Formula	Space group	Theory	Remark	Formation enthalpy [eV atom⁻¹]
trigonal Zr2Si3C4Ge	P3m1, trigonal	SevenNet-l3i5 (machine-learned potential)	doubtful: it includes the strain energy of another functional's geometry	0.0